First-principles data

[HSE] RbCuCl3 (rubidium copper trichloride) (space group C2/c), (001)-oriented surface, terminated by Rb over Cl, from the bulk band edges: electron affinity χ = 4.3 eV
[r2SCAN with HSE06 band edges] Na5Pr4Si4O16F (space group I-4), vacant oxygen site, site 8g at 0.2 0.77 0.05, in the growth that favours it most (remark: further charges may be stable): formation energy (EF = Eg/2) = -0.12 eV